First-principles data

With r²SCAN, we obtain for a Ga atom (bonded to 4 O; 3.23 Å from the defect) at an O vacancy holding two H (charge +2; as one H on metal and a hydroxyl; the missing O was bonded to 3 Ga; nearest metals Ga at 1.8 Å, Ga at 1.9 Å, Ga at 2.4 Å, Ga at 3.1 Å and Ga at 3.5 Å) in non-crystalline Ga$_2$O$_3$ (remark: such values missed their lab check; a learned potential made the glass) a ⁷¹Ga quadrupole coupling constant (C_Q) of 14.2 MHz and a η (EFG) of 0.58. With B2GP-PLYP-D3(BJ)//ωB97X-D3(BJ), we obtain for the gas-phase dissociative ionization e⁻ + TaCl(NH2) → Ta(NH2)⁺ + Cl + 2 e⁻ (remark: not checked against measurements; a ground state's spin is unsure) a 0 K thermochemical threshold energy of 11.91 eV. With optB88-vdW//rev-vdW-DF2, we obtain for the reaction MoO(OH)Br$_2$* + H* → MoOBr$_2$* + H$_2$O* on the Mo(321) surface (remark: this method puts whole depositions too far uphill; a pose with a barely broken bond is lower) a ΔE$_r$ (each adsorbed species calculated separately) of 1.23 eV. With RPBE + harmonic transition-state theory on rescaled rev-vdW-DF2 geometries and vibrations, we obtain for outward diffusion of N at the Pt(111) surface (the most weakly bound atom of an adsorbed layer of 4.2 N atoms/nm² (2 per cell), with the others left on the surface, from its most stable site up to 2.15 Å deep to that on the surface) (remark: not checked against measurements) a log₁₀ k (T = 200 °C, k in s⁻¹) of 11.0, a log₁₀ k (T = 300 °C, k in s⁻¹) of 11.4 and a log₁₀ k (T = 400 °C, k in s⁻¹) of 11.6. Calculations on the gas-phase reaction Ti(OiPr)4 → Ti(OiPr)3 + OiPr with a collision-limit estimate on ωB97M(2)//PBE0-D3(BJ) (remark: not checked against measurements) yield an upper-limit estimate of log10(k$_∞$ / s⁻¹) at T = 200 °C of -23.1, an upper-limit estimate of log10(k$_∞$ / s⁻¹) at T = 300 °C of -15.2 and an upper-limit estimate of log10(k$_∞$ / s⁻¹) at T = 400 °C of -9.6. With PBEsol on r2SCAN geometries, we obtain for shear displacement of 1/2[1$\bar{1}$0] across the (111) slip plane in BAs (space group F$\bar{4}$3m) (shuffle-set slip, in-plane biaxial strain of +2% (positive = tensile)) (remark: not checked against measurements) an unstable stacking energy, atoms relaxed laterally as well as along the fault normal of 2738 mJ/m². Calculations on a Si atom (bonded to 3 C and Cl) of intact adsorbed SiMe3Cl on bare monoclinic HfO2(-111) (coverage 0.76 per nm²) with PBEsol ΔSCF on r2SCAN+rVV10 geometries (remark: not checked against measurements; at best metastable, as a reacted form is lower) yield a Si 2p3/2 BE shift referenced to Si attached to 3 C and one Cl in chlorotrimethylsilane vapor of -0.13 eV. Calculations on the etch step (*Si)2GeCl2 + H(g) → (*Si)GeHCl2 + *Si• (H• breaking the Ge-Si back bond, from the Ge side; once the site has reacted with 1 Cl2) on Si0.5Ge0.5(100)-(2×1), with one Cl on each dimer atom (at a site where one Ge atom starts bonded to Cl at 2.14, Cl at 2.24, Si at 2.37, Si at 2.46 Å, 1.22 nm² cell) with r2SCAN+rVV10 (remark: includes the strain of a crowded layer; one random arrangement of the alloy) yield a length of the Ge–H bond formed in the reaction, in the product geometry of 1.53 angstrom. Calculations on the reaction OH(surface) + HCl(g) → Cl(surface) + H2O(g) on 4H-SiC(0001), with one OH on each top Si atom, after replacing 1.0 OH per nm² by Cl (0.98 nm² cell) with HSE06//r2SCAN+rVV10 (remark: r2SCAN+rVV10 missed its lab check on metals; on the hexagonally stacked one of this polytype's two terraces; the starting surface has a lower form) yield a mean reaction energy between zero coverage and this coverage of 0.43 eV. Calculations on Ga (space group Cmcm) ((101) top surface, current in that plane and perpendicular to [10-1], single crystal with fully diffuse surfaces) with r2SCAN + a Boltzmann size-effect model (remark: not checked against measurements; the lattice has imaginary phonons at 295 K in one or more functionals) yield a 295 K resistivity of a square nanowire, 5 nm × 5 nm cross-section of 29.3 μΩ-cm, a 295 K resistivity of a square nanowire, 10 nm × 10 nm cross-section of 19.4 μΩ-cm and a 295 K resistivity of a square nanowire, 20 nm × 20 nm cross-section of 14.5 μΩ-cm. With r2SCAN+rVV10, we obtain for the reaction Hf(NMe2)4 → C8H23HfN4* + H* (by C-H scission; Hf(NMe2)4 = tetrakis(dimethylamido)hafnium) at a full inhibitor layer of benzaldehyde (bound by benzaldehyde → C7H5O* + ½ H2; 2.5 per nm²) on bare Ru(0001) surface (simulation cell cross-section 1.57 nm²) (remark: the inhibitors move aside, over an unknown barrier) a q$_B$(reacting Ru, TS) from Bader charge analysis of 0.04 e, a q$_B$(reacting C, TS) from Bader charge analysis of 0.59 e and a q$_B$(reacting H, TS) from Bader charge analysis of -0.14 e. With ωB97M-V//r2SCAN+rVV10, we obtain for bis(ethylcyclopentadienyl)ruthenium adsorbed on a full inhibitor layer of tris(dimethylamino)(methyl)silane (bound by SiMe(NMe2)3 + H* → SiC5H15N2* + C2H7N; 1.4 per nm²), less one molecule per cell, on non-crystalline SiO$_2$ with 4.1 surface OH groups per square nanometer (simulation cell cross-section 1.45 nm²) (remark: not checked against measurements; one patch of a glass that a learned potential made; the slab has a lower form) a molecular ΔE$_{ads}$ (negative for binding) of -1.25 eV. With PBEsol (partly with r2SCAN force constants) + T-matrix and Boltzmann transport, we obtain for a Zr dopant on an In site in bixbyite In$_2$O$_3$ (space group Ia$\bar{3}$) (In(C2) site, q = +1, without phonon-carrier scattering, n$_{def}$ = 1e20 cm⁻³, T = 300 K, RTA) (remark: the same calculation in r2SCAN missed its lab check on dopants that give free carriers; the defect's scattering is probably a little low) a phonon frequency at 50% cumulative lattice thermal conductivity of 1.5 THz and a MFP below which phonons contribute 50% of the lattice thermal conductivity of 130 nm. Calculations on substitutionally doped 2H-MoSe$_2$ (P63/mmc, V on Mo, site fraction 12.5%, N_V = 2.0×10²¹ cm⁻³) (layered bulk crystal, periodic neutral dopants, pristine r2SCAN+rVV10 cell, no SOC) with r2SCAN on r2SCAN+rVV10 geometries (remark: not checked against measurements) yield a vanadium character of the conduction band edge of 14 % and a conduction band edge spin splitting (minority minus majority) of 0.057 eV. With ωB97M-V//r2SCAN+rVV10, we obtain for the etch step *Sr + *OH + HF(g) + H2O(g) → *Sr-F + H2O(g) + H2O(g) (HF turning OH into H2O, with H2O as the proton's relay, with its F going to Sr) on hydroxylated tetragonal SrTiO3(001), SrO-ended, with 3.3 OH that bridge two Sr and 3.3 lattice OH per nm² (1.21 nm^2 surface supercell) (remark: not checked against measurements; a higher saddle may lie on the way; the saddle covers only a later part of the step; the saddle may be that of another motion; the surface is metastable, as it has a lower form) a transition-state energy relative to the initial state of the path of 0.05 eV, an E$_{TS}$ relative to the separated reactants of -2.33 eV and an overall energy barrier, desorption included (largest energy rise from any state to any later state) of 1.61 eV. With LAK on r2SCAN geometries, we obtain for a Zn atom (neighbours O at 1.88, 1.98 and 2.01 Å; H at 1.68 Å; nearest metal Zn at 2.88 Å; 1.68 Å from the defect) at an O vacancy holding two H (charge 0; as two H on metals; the missing O was bonded to 4 In; nearest metals In at 2.3 Å, In at 2.6 Å, In at 2.6 Å, In at 2.8 Å and Zn at 3.0 Å) in amorphous In-Zn oxide (In:Zn = 1:2) (remark: such values missed their lab check; a learned potential made the glass) a ⁶⁷Zn quadrupole coupling C_Q (eQV_zz/h) of 14.5 MHz and a η (EFG) of 0.65. Calculations on off-center Cl on the Ti site in TiSi$_2$ (space group Cmcm) with PBEsol + defect scattering theory (remark: not checked against measurements) yield a Tr(Δρ$_0$)/(3c) (c → 0) of 89.2 μΩ cm per at.%. With r²SCAN, we obtain for an O atom (bonded to 2 In and 2 Zn; 3.82 Å from the defect) at an O vacancy holding one H (charge +1; as H on metal; the missing O was bonded to 1 In and 3 Zn; nearest metals Zn at 1.7 Å, In at 2.2 Å, Zn at 2.4 Å, Zn at 2.5 Å and In at 3.3 Å) in amorphous oxide of In and Zn in the atomic ratio 1:1 (remark: not checked against measurements; a learned potential made the glass; without the cell's charged background, about 0.2 eV higher per unit of positive charge; with the core hole its sign may differ) an initial-state ΔBE(O 1s) vs. the O mean in the defect-free film of 0.08 eV and an initial-state O 1s core-level binding energy shift relative to the same atom in the defect-free structure of -0.01 eV. Calculations on one CO2 molecule in a-SiC:H with 42 at.% H (modeled as Si$_{40}$C$_{44}$H$_{60}$) (energetically preferred site in one glass model, centered 2.25 Å from the nearest atom of the unperturbed network, closest approach O–H at 2.35 Å, guest at rest) with r2SCAN+rVV10 (remark: the glass is a bond-switching model; for the intact gas, which may also react with the glass) yield a highest harmonic frequency from the guest-only partial Hessian of 2400 cm⁻¹, a 2nd highest harmonic vibrational wavenumber of the guest in the rigid glass of 1350 cm⁻¹, a guest harm. vib. freq. (3rd highest, glass fixed) of 630 cm⁻¹, a harmonic vibrational frequency of the guest's 4th highest mode with the glass atoms frozen of 590 cm⁻¹, a harmonic vibrational frequency of the guest's 5th highest mode with the glass atoms frozen of 190 cm⁻¹ and a harmonic vibrational frequency of the guest's 6th highest mode with the glass atoms frozen of 170 cm⁻¹. Calculations on the second transition state in the aqueous cleavage of the Si-N bond of Si(OH)3-NH2 (a cluster model of silicon nitride) by water (helped by H2PO4⁻) (3 further explicit waters, etchant at 1 mol/L, associative path; at this point: Si-N breaks) with ωB97M-V/SMD//B3LYP-D4 yield a Si-N WBO (bond to leaving group) of 0.22, an IAO net charge q(Si) of the central atom of 1.88 e and a leaving N atom charge (IAO) of -0.81 e. Calculations on the gas-phase dissociative ionization e⁻ + Si(OMe)3(OtBu) → Si(OMe)3 + OtBu⁺ (rearranged) + 2 e⁻ with r2SCAN-D4//ωB97X-D3(BJ) (remark: not checked against measurements) yield a 0 K thermochemical threshold energy of 11.00 eV. With ωB97M-V without VV10//ωB97X-D3(BJ), we obtain for gaseous InCl2(OPh) (name: dichloro(phenoxo)indium) a dipole moment μ of 0.89 D. With vdW-DF2, we obtain for HCHO adsorbed on the clean Ir(111) surface (molecular adsorption, coverage 0.98 nm⁻²) (remark: the same calculation in r2SCAN+rVV10 missed its lab check; at best metastable, as a reacted form is lower in r2SCAN+rVV10) an adsorption energy E$_{ads}$ (negative = exothermic) of -0.37 eV. Calculations on the gas-phase ion-pair formation e⁻ + Sn(OH)(OiPr) → Sn(OiPr)⁺ + OH⁻ + e⁻ with ωB97M-V//ωB97X-D3(BJ) (remark: not checked against measurements) yield a 0 K thermochemical threshold energy of 8.67 eV.